First-principles data

1. hydrogen interstitial (H_i) in amorphous In-Ga oxide with In:Ga = 2:1, 180-atom cell, configuration 7, Fermi energy at the conduction band edge, ½H₂ reference: HISS (remark: a learned potential made the glass; not checked against measurements) formation energy of the most favorable site in the +1 charge state -1.34 eV, minimum E_form over sites (q = -1, non-hydride structures omitted at q = -1) 0.11 eV, formation energy of the charge -1 defect at its most stable site as an OH group with two electrons trapped alongside 0.74 eV
2. reaction Ir(acac)3* + H* → Ir(acac)2* + Hacac* on Ir(111), Hacac: acetylacetone (enol), acac: acetylacetonate: harmonic transition-state theory on r²SCAN+rVV10//rev-vdW-DF2 (remark: the same calculation in rev-vdW-DF2 missed its lab check on barriers; the barrier may be far too high, as the path may not begin at the reactant's lowest pose; only an estimate, as no saddle converged) base-10 logarithm of the per-site forward rate constant in s⁻¹ at 200 °C and unit coverages -0.5, base-10 logarithm of the per-site forward rate constant in s⁻¹ at 300 °C and unit coverages 2.0, base-10 logarithm of the per-site forward rate constant in s⁻¹ at 400 °C and unit coverages 3.8, log10 kb (s⁻¹ per site, unit coverages) at 300 °C -6.1
3. substitutional C on the S site of freestanding single-layer Janus WSSe (2H phase): HSE (remark: such values missed their lab check) transition level ε(-/2-) measured from the VBM 2.62 eV, transition level ε(-/2-) measured down from the CBM -0.38 eV, ε(-1/-2) − E_vac -3.20 eV
4. clean RuAl(110) surface, In atom (in CH3In; bonded to C, and to 2 Ru and 2 Al of the surface) of reacted InMe3 (split into CH3In (on Al and Ru) and 2 × CH3 (on Al and Ru)), adsorption density 1.00 nm⁻²: PBEsol ΔSCF on r²SCAN+rVV10 geometries (remark: not checked against measurements; other products may be lower) core-level In 3d5/2 binding-energy shift (relative to In bonded to 3 C in gaseous InMe3, after adding the adsorbate-free surface's work function) -1.90 eV
5. interstitially incorporated O₂ molecule in amorphous indium-gallium oxide (In:Ga molar ratio of 1:1), charge -1, as a superoxide ion, with O bonded to In at 2.20 Å, and O bonded to In at 2.20 Å: r²SCAN (remark: a learned potential made the glass) O–O bond length 1.311 Å, highest local vibrational mode frequency of the defect (harmonic, frozen host) 1236 cm^-1, mean Bader charge on those oxygen atoms -0.39 e
6. hydroxylated monoclinic ZrO2(-111), with 4.5 bridging OH per nm², surface O atom (bonded to 2 H and Zr; donating an H bond to N; 0.7 Å above the adsorbate-free surface's top heavy atom) beside reacted benzotriazole (split into C6H4N3 (on Zr) and H (on O)), coverage 0.75 per nm²: r²SCAN+rVV10 (remark: other products may be lower) smallest bond length d(O–H) 0.97 Å, largest bonded O–H distance 1.01 Å, d_O-Zr 2.30 Å, H···N hydrogen-bond length (as donor) 1.67 Å
7. SOCl2 adsorbed on Ru(0001), with a quarter layer of O in hcp hollows (2×2), coverage 0.99 per nm², intact: r²SCAN+rVV10 (remark: not checked against measurements; at best metastable, as a reacted form is lower in r2SCAN+rVV10) adsorption energy (negative if bound) -0.94 eV
8. neutral Br atom interacting with a neutral Cd atom in vacuum, lowest electronic state found, head-on collision, vs. center-of-mass energy: scalar-relativistic PBE0 (remark: not checked against measurements) classical turning point at 1 eV 1.957 Å, classical turning point at 3 eV 1.853 Å, classical turning point at 10 eV 1.656 Å, classical turning point at 30 eV 1.420 Å, classical turning point at 100 eV 1.142 Å, classical turning point at 300 eV 0.907 Å
9. pseudomorphic Al on bare cubic TaN(100): r²SCAN+rVV10 (remark: this method missed its lab check on wetting; depends on the slab's thickness, as the crystal is unstable; includes a change of the substrate itself; a soft, vacancy-free slab, unlike the real crystal; the slab's layers can slide, which moves energies by 0.2 eV) layer-resolved formation energy per atom, ML 2, relative to unstrained bulk metal 0.06 eV
10. cubic AlIr (Pm-3m), palladium on an aluminum site at an antiphase domain boundary lying on (110), 1/2[1-11] shift, after a sideways translation away from the ideal geometry: RPBE on r²SCAN geometries (remark: not checked against measurements; the reference site may not be converged) E_seg at the site nearest the fault plane, negative for binding 0.199 eV
11. the gas-phase dissociation TeMeBr → TeBr + CH3: ωB97M-V//ωB97X-D3(BJ) (remark: not checked against measurements) BDE at 0 K 2.18 eV
12. WSi2 (I4/mmm), free-standing 0.78 nm thick (001) film, 6 atomic layers, both faces Si-terminated and cut 1.29 Å above the next W layer, 300 K, current along [110]: PBEsol + non-self-consistent spin-orbit coupling on rescaled r²SCAN geometries (remark: not checked against measurements) ballistic conductance per unit width G/W 5.70 G₀/nm, Sharvin conductance per unit area 0.567 ×10¹⁵ S/m², ballistic G/A as a fraction of the bulk value 4.30, CRTA conductivity divided by the bulk value at identical τ 2.61
13. low quartz (silicon dioxide), silicon vacancy defect neighboring the hydrogen interstitial (Vac_Si–Hᵢ), q = -2, S = 1/2, approximately C1 symmetry: PBEsol on HSE06 geometries summed spin population Σρ(H) 0.00 electrons, summed spin population Σρ(O) 1.00 electrons, summed spin population Σρ(Si) 0.00 electrons
14. gas-phase ion-pair formation e⁻ + MoCl4(OEt) → MoCl4⁻ + OEt⁺ (rearranged) + e⁻: r²SCAN-D4//ωB97X-D3(BJ) (remark: not checked against measurements) thermodynamic threshold (T = 0 K) 6.25 eV
15. an O dangling bond (backed by one Al) near the interface of amorphous Al2O3 on monolayer WSe2, 1.0 Å into the amorphous Al2O3 from interface 2: HISS (remark: one site in one model; a nearby site is lower; a lower state of another sort isn't counted; the defect moves or rebonds away from this site; not converged with the cell's size; the same calculation in HSE06 missed its lab check) effective U for charge state 0 -0.26 eV
16. C11b MoSi₂ with S substituted on Si sites at the (114)[1-10] symmetric tilt grain boundary, one solute per 0.81 nm² of GB, occupying the Si site that is most compressed: r²SCAN (remark: not checked against measurements) solute binding energy relative to a substitutional site in bulk MoSi₂, negative if bound -0.29 eV
17. Ta(NH)Br_ads → Ta(HBr)N_ads on TaN(10-11) (ε phase, N surface termination): r²SCAN+rVV10//rev-vdW-DF2 (remark: this method puts whole depositions too far uphill) ΔE of reaction with adsorbates at infinite separation 2.52 eV
18. Rh(CH3)(PF3)2 adsorbed on Rh(211): rev-vdW-DF2 (remark: some starts fell apart, so it may be short-lived) net QTAIM charge on the adsorbate -0.26 e, ΔWF on adsorption, 1.78 nm² per adsorbate 0.20 eV, highest adsorbate normal-mode frequency (harmonic approximation) 3060 cm^-1
19. H_i near the Si₃N₄/GaN interfaces (polar faces of GaN), in the amorphous Si₃N₄ layer adjoining the N face of GaN, (000-1), 1.8 Å away from interface 2, the +1 charge state binding to 1 N, the -1 state to 1 Si: TASK (remark: one site in one model; its depth differs with its charge; the same calculation in HSE06 missed its lab check) (+1/-1) charge transition level above the VBM of GaN 3.00 eV
20. the reaction Mo(N(CH3)2)2N* → Mo(N(CH3)2)N* + N(CH3)2* on Mo/N-terminated β-Mo2N(001): optB88-vdW//rev-vdW-DF2 (remark: this method puts whole depositions too far uphill) ΔE of reaction with adsorbates at infinite separation 0.71 eV
21. dissociative electron ionisation of an isolated BOBr molecule giving neutral BO, Br⁺ and 2 outgoing electrons: ωB97M-V//ωB97X-D3(BJ) (remark: not checked against measurements) thermodynamic threshold (T = 0 K) 16.13 eV
22. N dangling bond bonded to three Ga in the Al₂SiO₅/GaN(0001) interfacial region, interface 2: N-face GaN(000-1)/Al₂SiO₅, depth into GaN: 1.2 Å, Fermi level: GaN VBM, reference: H₂ molecule: r²SCAN (remark: one site in one model; not checked against measurements) formation energy in charge state 0, referenced to the H-passivated site 2.47 eV, formation energy in charge state -1, referenced to the H-passivated site 3.31 eV
23. [Ti(OH)₄(H₂O)₂](aq) + C₂H₈O₇P₂ ⇌ [TiO(C₂H₆O₇P₂)(H₂O)₃](aq) + 2 H₂O, ligand, in any protonation state: 1-hydroxyethane-1,1-diphosphonate: r²SCAN-D4/SMD//B3LYP-D4 with 12 explicit outer waters (remark: not checked against measurements, and ωB97M-V/SMD's mean absolute error on binding constants is 1.8 log units) decimal logarithm of the equilibrium constant K at 25 °C 10.1
24. initially bare InP(110) surface at HCl coverage of 4.1 nm⁻², reaction HCl(g) → HCl(surface, split or whole), 1.47 nm² supercell: RPBE//r²SCAN+rVV10 (remark: r2SCAN+rVV10 missed its lab check on metals) mean reaction energy between zero coverage and this coverage -1.12 eV, mean reaction energy between 2.0 nm⁻² and this coverage -1.14 eV